DFT results

With RPBE on rescaled rev-vdW-DF2 geometries, we obtain for C in place of one Ir atom in the top plane of the stepped Ir(211) surface (C relaxes off the site) (remark: the same calculation in rev-vdW-DF2 missed its lab check on pure metals) a substitutional incorporation energy (C supplied by gaseous CH4 minus 2 H2, displaced Ir going to crystalline Ir) of 2.01 eV and a seg. energy (ref. like site at depth 4.6 Å, negative favors this site) of -2.31 eV.
With RPBE on rescaled rev-vdW-DF2 geometries, we obtain for molybdenum substituting for a single rhodium atom 0.5 Å beneath the silicon-terminated (011) surface of RhSi in the MnP structure (axes b < a < c) (remark: the same calculation in rev-vdW-DF2 missed its lab check on pure metals) a Mo-for-Rh substitution energy vs. solid molybdenum and rhodium of 2.22 eV and a seg. energy (ref. like site at depth 3.3 Å, negative favors this site) of 0.32 eV.
With RPBE on rescaled rev-vdW-DF2 geometries, we obtain for the F_Si defect 5.4 Å beneath the Sc-terminated (010) surface of ScSi (axes c < a < b, F relaxes off the site) (remark: the same calculation in rev-vdW-DF2 missed its lab check on pure metals) a ΔE for host + HF(g) → host with F replacing one Si + ½ H2(g) + Si(s) of 0.58 eV.
With BEEF-vdW on rescaled rev-vdW-DF2 geometries, we obtain for Ni substituting for one Si atom at a depth of 2.5 Å in Si-terminated tetragonal MoSi2(112) (remark: the same calculation in rev-vdW-DF2 missed its lab check on pure metals) a substitution energy E_sub (Ni from FM bulk Ni, Si to bulk Si) of 1.19 eV and a seg. energy (ref. like site at depth 4.4 Å, negative favors this site) of -0.56 eV.
Calculations on Zn_Pd in the outermost atomic layer of Pd(111) with rev-vdW-DF2 (remark: this method missed its lab check on pure metals) yield a Zn-for-Pd substitution energy vs. solid zinc and palladium of -1.52 eV and a seg. energy (ref. like site at depth 4.5 Å, negative favors this site) of -0.04 eV.
With r2SCAN+rVV10 on rescaled rev-vdW-DF2 geometries, we obtain for one H atom replacing one Al atom 1.1 Å under the Al-terminated (110) face of Al3Ta (H sits at the side of the vacancy, whose formation is included) (remark: the same calculation in rev-vdW-DF2 missed its lab check on pure metals) a substitution energy (H taken from gaseous ½ H2, Al returned to solid Al) of 1.96 eV and a seg. energy (ref. like site at depth 4.0 Å, negative favors this site) of 0.00 eV.
Calculations on Ni substituting for one Mo atom 0.7 Å beneath the stepped Mo(321) surface with RPBE on rescaled rev-vdW-DF2 geometries (remark: the same calculation in rev-vdW-DF2 missed its lab check on pure metals) yield a substitution energy E_sub (Ni from FM bulk Ni, Mo to bulk Mo) of 0.02 eV and a seg. energy (ref. like site at depth 4.0 Å, negative favors this site) of -0.79 eV.
Calculations on Br in place of one Ru atom in the top plane of the Ru(10-10) surface (Br relaxes off the site) with r2SCAN+rVV10 on rescaled rev-vdW-DF2 geometries (remark: the same calculation in rev-vdW-DF2 missed its lab check on pure metals; metastable, as the impurity lies lower away from the site) yield a ΔE for host + HBr(g) → host with Br replacing one Ru + ½ H2(g) + Ru(s) of -0.92 eV and a seg. energy (ref. like site at depth 4.6 Å, negative favors this site) of -5.58 eV.